Simulation summary

Ru7B3 [P63mc], r2SCAN-optimized geometry / HSE06 + Boltzmann transport with a constant mean free path (remark: not checked against measurements) / [ρ(B) − ρ(0)]/ρ(0) (orbital, B ⊥ J, mean of three axes, Bλ = 100 T nm): 3.4 % / [ρ(B) − ρ(0)]/ρ(0) (orbital, B ⊥ J, mean of three axes, Bλ = 1000 T nm): 67 % / longitudinal orbital MR ratio [ρ(B) − ρ(0)]/ρ(0) at Bℓ = 100 T nm, three-axis mean: 1.5 % / longitudinal orbital MR ratio [ρ(B) − ρ(0)]/ρ(0) at Bℓ = 1000 T nm, three-axis mean: 22 %
Zr2Ni7 [C2/m], after r2SCAN structural relaxation, unit cell with a < c < b / PBEsol + Boltzmann transport with a constant mean free path (remark: not checked against measurements) / [ρ(B) − ρ(0)]/ρ(0) (orbital, B ⊥ J, mean of three axes, Bλ = 100 T nm): 2.6 % / [ρ(B) − ρ(0)]/ρ(0) (orbital, B ⊥ J, mean of three axes, Bλ = 1000 T nm): 62 % / longitudinal orbital MR ratio [ρ(B) − ρ(0)]/ρ(0) at Bℓ = 100 T nm, three-axis mean: 1.2 % / longitudinal orbital MR ratio [ρ(B) − ρ(0)]/ρ(0) at Bℓ = 1000 T nm, three-axis mean: 22 %
Li4RhH5 [I4/mmm], r2SCAN-optimized geometry / HSE06 + Boltzmann transport with a constant mean free path (remark: not checked against measurements) / [ρ(B) − ρ(0)]/ρ(0) (orbital, B ⊥ J, mean of three axes, Bλ = 100 T nm): 0.44 % / [ρ(B) − ρ(0)]/ρ(0) (orbital, B ⊥ J, mean of three axes, Bλ = 1000 T nm): 20 % / longitudinal orbital MR ratio [ρ(B) − ρ(0)]/ρ(0) at Bℓ = 100 T nm, three-axis mean: 0.16 % / longitudinal orbital MR ratio [ρ(B) − ρ(0)]/ρ(0) at Bℓ = 1000 T nm, three-axis mean: 4.7 %
Sc3OsC4 [C2/m], r2SCAN-optimized geometry with lattice parameters b < c < a / PBEsol + Boltzmann transport with a constant mean free path (remark: not checked against measurements) / [ρ(B) − ρ(0)]/ρ(0) (orbital, B ⊥ J, mean of three axes, Bλ = 100 T nm): 2.3 % / [ρ(B) − ρ(0)]/ρ(0) (orbital, B ⊥ J, mean of three axes, Bλ = 1000 T nm): 63 % / longitudinal orbital MR ratio [ρ(B) − ρ(0)]/ρ(0) at Bℓ = 100 T nm, three-axis mean: 1.3 % / longitudinal orbital MR ratio [ρ(B) − ρ(0)]/ρ(0) at Bℓ = 1000 T nm, three-axis mean: 21 %
Hf4NiP [P4/mcc], r2SCAN-optimized geometry / LAK + Boltzmann transport with a constant mean free path (remark: not checked against measurements) / [ρ(B) − ρ(0)]/ρ(0) (orbital, B ⊥ J, mean of three axes, Bλ = 100 T nm): 4.3 % / [ρ(B) − ρ(0)]/ρ(0) (orbital, B ⊥ J, mean of three axes, Bλ = 1000 T nm): 100 % / longitudinal orbital MR ratio [ρ(B) − ρ(0)]/ρ(0) at Bℓ = 100 T nm, three-axis mean: 1.7 % / longitudinal orbital MR ratio [ρ(B) − ρ(0)]/ρ(0) at Bℓ = 1000 T nm, three-axis mean: 29 %
Ta5Ge3B [P63/mcm], r2SCAN structure / r²SCAN + Boltzmann transport with a constant mean free path (remark: not checked against measurements) / [ρ(B) − ρ(0)]/ρ(0) (orbital, B ⊥ J, mean of three axes, Bλ = 100 T nm): 4.3 % / [ρ(B) − ρ(0)]/ρ(0) (orbital, B ⊥ J, mean of three axes, Bλ = 1000 T nm): 94 % / longitudinal orbital MR ratio [ρ(B) − ρ(0)]/ρ(0) at Bℓ = 100 T nm, three-axis mean: 2.2 % / longitudinal orbital MR ratio [ρ(B) − ρ(0)]/ρ(0) at Bℓ = 1000 T nm, three-axis mean: 30 %
L10 PtZn, r2SCAN-optimized geometry / r²SCAN + SOC + Boltzmann transport with a constant mean free path (remark: not checked against measurements) / [ρ(B) − ρ(0)]/ρ(0) (orbital, B ⊥ J, mean of three axes, Bλ = 100 T nm): 0.32 % / [ρ(B) − ρ(0)]/ρ(0) (orbital, B ⊥ J, mean of three axes, Bλ = 1000 T nm): 16 % / longitudinal orbital MR ratio [ρ(B) − ρ(0)]/ρ(0) at Bℓ = 100 T nm, three-axis mean: 0.050 % / longitudinal orbital MR ratio [ρ(B) − ρ(0)]/ρ(0) at Bℓ = 1000 T nm, three-axis mean: 1.6 %
ZrNi4Zn [F-43m], r2SCAN-optimized geometry / r²SCAN + SOC + Boltzmann transport with a constant mean free path (remark: not checked against measurements) / [ρ(B) − ρ(0)]/ρ(0) (orbital, B ⊥ J, mean of three axes, Bλ = 100 T nm): 1.9 % / [ρ(B) − ρ(0)]/ρ(0) (orbital, B ⊥ J, mean of three axes, Bλ = 1000 T nm): 72 % / longitudinal orbital MR ratio [ρ(B) − ρ(0)]/ρ(0) at Bℓ = 100 T nm, three-axis mean: 0.94 % / longitudinal orbital MR ratio [ρ(B) − ρ(0)]/ρ(0) at Bℓ = 1000 T nm, three-axis mean: 21 %